| Crystal | System | Functional | Remark | Hf 4f7/2 BE shift from the substrate signal [eV] |
|---|---|---|---|---|
| amorphous HfO2 with 6.7 OH per nm² | surface Hf atom (bonded to 6 O, and to N of the adsorbate; 3.2 Å below the adsorbate-free surface's top heavy atom) beside intact adsorbed NMe3, coverage 0.84 per nm² | HSE06 ΔSCF on r2SCAN+rVV10 geometries | its lab check passed, but had no case like this; one small patch, and a learned potential made the glass; less sure for a transition metal in a compound | 0.27 |